Calculated properties

| Compound | Space group | Functional | Remark | ΔE_f [eV atom⁻¹] |
|---|---|---|---|---|
| LaLuS2 | R3m, no. 160 | r²SCAN | - | -2.2 |
| In4GaSb5 | Imm2 | optB88-vdW | doubtful: it includes the strain energy of another functional's geometry | -0.1 |
| NbTiSi2 | Amm2 | r²SCAN | - | -0.7 |
| LiAgS | F-43m | RPA@r2SCAN | doubtful: it includes the strain energy of another functional's geometry | -0.6 |
| BiNbO4 | Cm, no. 8 | r²SCAN | - | -2.2 |
| Na2YSbO4 | P2/m | r2SCAN+D3(BJ) | - | -2.2 |
| In2Ga2AsBi3 | Pmm2, no. 25 | GGA-PBEsol | - | 0.0 |
| ordered Ge0.5Si5.5C | R3m, no. 160 | optB88-vdW | doubtful: it includes the strain energy of another functional's geometry | 0.2 |